DFT results

| Crystal | Space group | Case | Functional | Mean nearest-neighbor separation [angstrom] | Film thickness t from the outermost nuclear positions [angstrom] | Shortest interatomic contact [angstrom] |
|---|---|---|---|---|---|---|
| Y5PtSe4 | I4/mmm | (100) slab, 8.0 Å film | r2SCAN | 2.811 | 6.681 | 2.655 |